Simulation summary

## Al4InN2P3 (R3m)
HSE results
calculated minimum direct band gap: 0.605 eV
directionally averaged hole effective mass (harmonic mean): 0.354 m0